First-principles data

AlV₃B₄ (Pmmm) was studied in r²SCAN, where its PDOS(EF) of vanadium 3d orbitals per eV per atom of V equals 1.02, its PDOS(EF) of aluminum 3p orbitals per eV per atom of Al equals 0.085 and its PDOS(EF) of boron 2p orbitals per eV per atom of B equals 0.069.
Within r²SCAN, BaMgAl2Sn (Imm2) is found to have a PDOS(EF) of barium 5d orbitals per eV per atom of Ba of 0.25, a PDOS(EF) of aluminum 3p orbitals per eV per atom of Al of 0.24, a PDOS(EF) of tin 5s orbitals per eV per atom of Sn of 0.049 and a PDOS(EF) of tin 5p orbitals per eV per atom of Sn of 0.22.
GaZn₂Y₅ (I4/mcm) was studied in r²SCAN, where its PDOS(EF) of yttrium 4d orbitals per eV per atom of Y equals 0.82, its PDOS(EF) of zinc 3d orbitals per eV per atom of Zn equals 0.010, its PDOS(EF) of gallium 4s orbitals per eV per atom of Ga equals 0.012 and its PDOS(EF) of gallium 4p orbitals per eV per atom of Ga equals 0.31.
Ga₂PtZr₂ (C2/m) was studied in r²SCAN, where its PDOS(EF) of zirconium 4d orbitals per eV per atom of Zr equals 1.32, its PDOS(EF) of platinum 5d orbitals per eV per atom of Pt equals 0.40, its PDOS(EF) of gallium 4s orbitals per eV per atom of Ga equals 0.020 and its PDOS(EF) of gallium 4p orbitals per eV per atom of Ga equals 0.28.
GaCo₂Lu₆ (Immm) was studied in r²SCAN, where its PDOS(EF) of lutetium 5d orbitals per eV per atom of Lu equals 0.70, its PDOS(EF) of lutetium 4f orbitals per eV per atom of Lu equals 0.003, its PDOS(EF) of cobalt 3d orbitals per eV per atom of Co equals 0.63, its PDOS(EF) of gallium 4s orbitals per eV per atom of Ga equals 0.023 and its PDOS(EF) of gallium 4p orbitals per eV per atom of Ga equals 0.25.
Pt₃TiCa₂Si₄ (P4̄m2) was studied in r²SCAN, where its PDOS(EF) of calcium 3d orbitals per eV per atom of Ca equals 0.22, its PDOS(EF) of titanium 3d orbitals per eV per atom of Ti equals 1.08, its PDOS(EF) of platinum 5d orbitals per eV per atom of Pt equals 0.23 and its PDOS(EF) of silicon 3p orbitals per eV per atom of Si equals 0.30.
Within r²SCAN, Al₃Zn₇ (C2/m) is found to have a PDOS(EF) of zinc 3d orbitals per eV per atom of Zn of 0.011 and a PDOS(EF) of aluminum 3p orbitals per eV per atom of Al of 0.32.
Sn₂Ni₂La (P2₁/m) was studied in r²SCAN, where its PDOS(EF) of lanthanum 5d orbitals per eV per atom of La equals 0.75, its PDOS(EF) of lanthanum 4f orbitals per eV per atom of La equals 0.091, its PDOS(EF) of nickel 3d orbitals per eV per atom of Ni equals 0.59, its PDOS(EF) of tin 5s orbitals per eV per atom of Sn equals 0.041 and its PDOS(EF) of tin 5p orbitals per eV per atom of Sn equals 0.39.
Within r²SCAN, Sc₅AsSe₄ (Immm) is found to have a PDOS(EF) of scandium 3d orbitals per eV per atom of Sc of 0.95, a PDOS(EF) of arsenic 4s orbitals per eV per atom of As of 0.004, a PDOS(EF) of arsenic 4p orbitals per eV per atom of As of 0.077 and a PDOS(EF) of selenium 4p orbitals per eV per atom of Se of 0.065.
La2HfFe9 (R-3m) was studied in r²SCAN, where its PDOS(EF) of lanthanum 5d orbitals per eV per atom of La equals 0.56, its PDOS(EF) of lanthanum 4f orbitals per eV per atom of La equals 0.10, its PDOS(EF) of hafnium 5d orbitals per eV per atom of Hf equals 0.71 and its PDOS(EF) of iron 3d orbitals per eV per atom of Fe equals 0.60.
NpCuAg₂O₆ (C2/m) was studied in r²SCAN+U, where its PDOS(EF) of silver 4d orbitals per eV per atom of Ag equals 0.36, its PDOS(EF) of copper 3d orbitals per eV per atom of Cu equals 0.11, its PDOS(EF) of neptunium 6d orbitals per eV per atom of Np equals 0.007, its PDOS(EF) of neptunium 5f orbitals per eV per atom of Np equals 0.28 and its PDOS(EF) of oxygen 2p orbitals per eV per atom of O equals 0.25.
In₅Mg₁₂Ba₂ (R3̄m) was studied in r²SCAN, where its PDOS(EF) of barium 5d orbitals per eV per atom of Ba equals 0.55, its PDOS(EF) of indium 5s orbitals per eV per atom of In equals 0.086 and its PDOS(EF) of indium 5p orbitals per eV per atom of In equals 0.38.